Simulation summary

SrCaU2O8 [R-3m]; r2SCAN meta-GGA; bulk modulus 150 GPa